When the gas-phase ligand-exchange reaction GeH₂Cl₂ + SiH₄ → GeH₃Cl + SiH₃Cl is calculated with r²SCAN-D4//ωB97X-D3(BJ) (remark: not checked against measurements), the reaction enthalpy at 298 K is -16.2 kJ/mol.